{"formula": "Ba₂MgCl₆", "sg": "P2₁/c", "case": "species: H2O", "xc": "r2SCAN+rVV10", "exothermicity of the H₂O uptake reaction [eV per molecule]": 1.01, "relative mass taken up as H₂O in the first step [%]": 3.5}